When cubic perovskite lanthanum aluminium oxide (ε_biax = +2.4% in the (001) plane, all other strains zero) is calculated with DFT-PBEsol, the energy relative to the unstrained structure is 17.04 meV atom⁻¹ and the direction-averaged in-plane stress σip (positive for tension) is 10.37 GPa.